Simulation summary

monoclinic ZrO2, defect pair of the O self-interstitial and Ta substituting for Zr, charge 0, spin 1/2, about C1 symmetry, nucleus: O with 3 Zr at 2.06 to 2.12 Å, 4.4 Å from the atom with the most spin by DD-PBE0 on HSE06 geometries (remark: this charge is never the stable one) → isotropic part of the ¹⁷O hyperfine tensor -5.37 MHz, A_dip(¹⁷O) (A∥ = A_iso + 2A_dip) -3.14 MHz, ¹⁷O quadrupolar coupling constant CQ -0.79 MHz, Voronoi spin population of the atom 0.018 electrons